DFT results

- tetragonal Ba2Sr2Zr2SnPbO12 (P-4m2, #115): PBEsol formation enthalpy -2.7 eV/atom
- tetragonal Y5Sc3In4N12 (I-4m2, #119): PBE (remark: doubtful: it includes the strain energy of another functional's geometry) formation enthalpy -1.1 eV/atom
- Ca3MgSe4 (Pm-3m): LDA formation enthalpy -2.0 eV/atom
- tetragonal ordered Mg0.5Cd0.5GeP2 (I-4, #82): PET-MAD-S 1.6 (machine-learned potential) formation enthalpy -0.3 eV/atom
- rhombohedral ordered In0.5AlGa0.5O3 (R3, #146): PBE+D3(BJ) (remark: doubtful: it includes the strain energy of another functional's geometry) formation enthalpy -2.4 eV/atom
- monoclinic Ca2WN2 (C2/m, #12): PET-MAD-S 1.6 (machine-learned potential) formation enthalpy -0.9 eV/atom
- monoclinic ordered YSc0.5In0.5GaN3 (Cm, #8): PET-OMat-S (machine-learned potential) formation enthalpy -0.8 eV/atom
- monoclinic ordered Ga0.5Al0.5Sb0.25As0.75 (Pm, #6): r2SCAN (remark: doubtful: it includes the strain energy of another functional's geometry) formation enthalpy -0.4 eV/atom
- Al2CTe (R3m): MACE-MPA-0+D3(BJ) (machine-learned potential) formation enthalpy 0.0 eV/atom
- monoclinic ordered Al0.5Ga0.5As (Cm, #8): SCAN (remark: doubtful: it includes the strain energy of another functional's geometry) formation enthalpy -0.5 eV/atom
- orthorhombic Ge4ZrNbTi2O16 (I222, #23): MACE-MPA-0 (machine-learned potential) formation enthalpy -2.4 eV/atom
- monoclinic BaNCSCl (P21/m, #11): PBE (remark: doubtful: it includes the strain energy of another functional's geometry) formation enthalpy -1.1 eV/atom
- trigonal ordered Ge0.25Sn0.75O2 (P3, #143): MACE-MPA-0+D3(BJ) (machine-learned potential) formation enthalpy -1.5 eV/atom
- IrCuAl4 (I422): PBE formation enthalpy -0.4 eV/atom
- In5P2As3 (Imm2): PBEsol formation enthalpy -0.2 eV/atom
- cubic cobalt ferrite (Fd-3m, #227): PBE (remark: doubtful: it includes the strain energy of another functional's geometry) formation enthalpy -1.2 eV/atom; vs observed: formation enthalpy -1087.8 kJ/mol
- tetragonal silicon(IV) oxide (I-4, #82): r2SCAN (remark: doubtful: it includes the strain energy of another functional's geometry) formation enthalpy -3.0 eV/atom; vs observed: SiO2 (α-quartz, P3121): formation enthalpy -217 kcal/mol (298 K)
- monoclinic CoNiSi2 (P21, #4): AM05 (remark: doubtful: it includes the strain energy of another functional's geometry) formation enthalpy -0.7 eV/atom
- monoclinic Si4Ge2CSn (Pm, #6): PBEsol formation enthalpy 0.2 eV/atom
- hexagonal LaPt5 (P6/mmm, #191): PBE (remark: doubtful: it includes the strain energy of another functional's geometry) formation enthalpy -0.7 eV/atom
- tetragonal Ba4Zr2TiNbO12 (I4/mmm, #139): SevenNet-0 (machine-learned potential) formation enthalpy -3.1 eV/atom
- orthorhombic ordered Sn0.5Ge0.5Se (Pmc21, #26): LDA (remark: doubtful: it includes the strain energy of another functional's geometry) formation enthalpy -0.3 eV/atom
- monoclinic ordered NiSi0.25Ge0.75 (Pm, #6): PET-OMat-S (machine-learned potential) formation enthalpy -0.3 eV/atom
- monoclinic ordered Ge0.5Si1.5CN4 (Pm, #6): LDA formation enthalpy -0.6 eV/atom
- InGa2AsP2 (Cc): r2SCAN+rVV10 formation enthalpy -0.4 eV/atom
- trigonal Zn3SSeTe (P3m1, #156): PET-OMat-S (machine-learned potential) formation enthalpy -0.6 eV/atom
- monoclinic ordered In0.5Ga0.5Al2BP4 (Pm, #6): PBE formation enthalpy -0.3 eV/atom
- rhombohedral indium(II) telluride (R3m, #160), isolated sheet, 1 layer thick: SevenNet-0 (machine-learned potential) (remark: doubtful: it includes the strain energy of another functional's geometry) formation enthalpy -0.3 eV/atom
- monoclinic Co3Ni5Ge5Si3 (Pm, #6): PBE formation enthalpy -0.4 eV/atom
- NbWTe4, isolated sheet: PET-OMAD-S (machine-learned potential) formation enthalpy -0.2 eV/atom
- rhombohedral MgPdO2 (R-3m, #166): PBEsol formation enthalpy -1.3 eV/atom
- monoclinic ordered W0.75Mo0.25Se2 (Pm, #6): PBE+D3(BJ) formation enthalpy -0.5 eV/atom